Computed values

1. amorphous In-Zn oxide (In:Zn = 2:1), H on metal at interstitial H (charge -1): LAK on r2SCAN geometries (remark: such values missed their lab check, which had only other elements; a learned potential made the glass; some sites may ionize in a larger cell; some sites aren't minima in HSE06; some sites include a lasting rearrangement of the glass; most sites probably have a lower form) mean abs(C_Q) of ²H over 4 sites coordinated by 2 Zn 0.059 MHz
2. amorphous In-Ga-Zn oxide (In:Ga:Zn = 1:1:2), H on metal at interstitial H (charge -1): HSE06 on r2SCAN geometries (remark: such values missed their lab check, which had only other elements; a learned potential made the glass; some sites include a lasting rearrangement of the glass; most sites probably have a lower form) average absolute quadrupolar coupling constant C_Q of H-2, 10 sites bonded to 1 In and 1 Zn 0.064 MHz, mean abs(C_Q) of ²H over 7 sites coordinated by 2 Zn 0.046 MHz
3. amorphous Ga-Zn oxide (Ga:Zn = 1:5), hydroxyl's H at interstitial H (charge -1; with two electrons trapped on metals): HSE06 on r2SCAN geometries (remark: such values missed their lab check, which had only other elements; a learned potential made the glass; some sites may ionize in a larger cell; most sites include a lasting rearrangement of the glass; most sites are probably less stable than at charge +1) ²H quadrupole coupling constant magnitude C_Q averaged over the 20 sites where the parent O is coordinated by 3 Zn 0.244 MHz
4. amorphous In-Zn mixed oxide with a molar In-to-Zn ratio of 1:1, hydroxyl's H at interstitial H (charge +1): HSE06 on r2SCAN geometries (remark: such values missed their lab check, which had only other elements; a learned potential made the glass; some sites aren't minima in HSE06; some sites include a lasting rearrangement of the glass) absolute ²H quadrupole coupling constant C_Q, averaged over 28 sites 0.216 MHz, lowest absolute value of C_Q(²H) across 28 sites 0.086 MHz, magnitude of the ²H NQCC C_Q, highest of 28 sites 0.297 MHz, 1σ dispersion in the magnitude of C_Q (e²qQ/h) for ²H over 28 sites 0.057 MHz, average absolute value of C_Q(²H) across the 9 O–H sites whose O has 2 In and 1 Zn bonded neighbors 0.207 MHz, ²H quadrupole coupling constant magnitude C_Q averaged over the 8 sites where the parent O is coordinated by 3 In 0.213 MHz